Computed values

When PtTe (P6$_{3}$/mmc, hexagonal) (compare: structure) is calculated with LDA against the same structure relaxed again, the relative energy ΔE$_{LDA}$ with respect to the trial's reported lower-energy structure is 140 meV/atom.

We ran LDA against the same structure relaxed again on anatase-type ZrO$_{2}$ (compare: structure) and found that its relative energy ΔE$_{LDA}$ with respect to the trial's reported lower-energy structure is 83 meV/atom.

We ran LDA against the same structure relaxed again on ErNiSn (P6$_{3}$mc, hexagonal) (compare: structure) and found that its relative energy ΔE$_{LDA}$ with respect to the trial's reported lower-energy structure is 53 meV/atom.

When RhTe$_{2}$ (Pa$\bar{3}$, cubic) (compare: structure) is calculated with LDA against the same structure relaxed again, the relative energy ΔE$_{LDA}$ with respect to the trial's reported lower-energy structure is 6 meV/atom.